Task: estimate the HSE06 result for a Mo-on-Zn substitution in orthorhombic MgZnO₂ [Pmc2₁] (an ordered alloy) (remark: less sure for a partly filled d or f shell; the host's gap may be too narrow).
Answer: (3+/2+) defect level above the top of the valence band 1.30 eV and (3+/2+) defect level below the bottom of the conduction band 2.57 eV